First-principles data

Compound  Symmetry  Theory  Formation energy [eV per atom]
Co$_5$TiHf$_4$LiSb$_4$Te$_2$  P3m1  r2SCAN meta-GGA  -0.7